InAl3P2As2 (Cmm2) by DD-RSH-CAM => calculated Eg^dir 2.004 eV
HfPtSe4 (P-1, triclinic) by r2SCAN+D3(BJ) => volume per atom 23.9 Å^3/atom
BaSc4Ga5 (P4/mmm) by PET-OMAD-S (machine-learned potential) => Voigt–Reuss–Hill shear modulus 26.40 GPa, VRH Young's modulus 69.61 GPa, c11 71.16 GPa, c12 61.11 GPa, c13 55.90 GPa, c33 87.69 GPa
Cu3CS4 (I-42m), -1% uniaxial strain along [001] by DFT (PBEsol) => volume per atom 14.9 Å^3/atom
YTiTaO6 (P-31c, trigonal) by DFT (PBEsol) => c33 186.8 GPa, c44 80.26 GPa, ν_VRH 0.301, vL (polycrystal) 6.555 km s⁻¹, isotropic aggregate VS 3.497 km s⁻¹, Debye temperature ΘD from the average sound velocity 503.7 K
TiAlN2 (Pmma, orthorhombic) by DFT (PBEsol) => volume per atom 10.5 Å^3/atom
InGa3S4 (R3m, rhombohedral) by MS0 => calculated Eg^dir 1.740 eV
TaS2 (Pa-3, cubic) by DFT (PBEsol) => calculated VBM–CBM gap 0.00 eV
SnH3BrClF (Pnma, orthorhombic) by r2SCAN+D3(BJ) => cell parameter a 10.65 Å, cell length b 7.041 Å, unit-cell edge length c 7.918 Å, ρ 2.865 g/cc, average distance from each atom to its closest neighbor 1.893 Å
Hf2GaN (P6_3/mmc, hexagonal) by PBEsol+SOC => D(E) averaged from about 0.2 eV below to about 0.2 eV above EF 0.294 states/eV per atom
MoRh5 (Cmmm, orthorhombic) by SevenNet-l3i5 (machine-learned potential) => bulk modulus B0 251 GPa
Co6TiSi4 (P-6m2, hexagonal) by r2SCAN meta-GGA => D(E) averaged from about 0.4 eV below to about 0.4 eV above EF 0.688 states/eV per atom